DFT results

BaVSi2O7 (space group I4/m) by r2SCAN+U -> net magnetic moment 0.00 μB/atom